Within DFT (PBEsol), NaAgCl2 (P-3m1) (-1.5% biaxial strain in the (0001) plane) (remark: doubtful) is found to have a harmonic mean of the directional hole effective masses of 1.313 mₑ. Within mBJ, Mg3Y2As4 (P-43m) (+1.5% biaxial strain in the (001) plane, other dimensions held) is found to have a harmonic mean of the directional hole effective masses of 0.618 mₑ. hexagonal ordered W0.5Mo0.5SeTe (P-6m2) (+1.2% (0001) biaxial strain) was studied in DFT-LDA, where its harmonic mean of the directional hole effective masses equals 0.915 mₑ, its E_strain equals 3.531 meV/atom and its mean in-plane stress (negative in compression) equals 2.345 GPa. Within DFT (PBE), tetragonal Rb2FBr (P4/mbm) (uniaxial strain ∥ [100]: -0.5%) (remark: doubtful) is found to have a harmonic mean of the directional hole effective masses of 1.120 mₑ. Within DFT-LDA, monoclinic ordered ScGa0.5Al0.5O3 (Cm) (remark: doubtful) is found to have a harmonic mean of the directional hole effective masses of 1.768 mₑ. Within GFN1-xTB (tight binding), orthorhombic AlB7N8 (Cmm2) (uniaxial strain ∥ [100]: -0.5%) (remark: doubtful) is found to have a harmonic mean of the directional hole effective masses of 1.013 mₑ. Cd3ZnTe2Se2 (Pm) (-2.25% biaxial strain in the (001) plane, other dimensions held) was studied in DFT (PBEsol), where its harmonic mean of the directional hole effective masses equals 0.176 mₑ, its E_strain equals 11.31 meV/atom and its mean in-plane stress (negative in compression) equals -2.731 GPa. Within DFT (PBEsol), a sheet of ordered Hf0.5Zr0.5S2 (+2.4% uniaxial strain along the shortest lattice vector, other dimensions fixed) is found to have a harmonic mean of the directional hole effective masses of 0.240 mₑ, an E_strain of 5.124 meV/atom and a 2D uniaxial stress σ (positive in tension) of 1.839 N/m.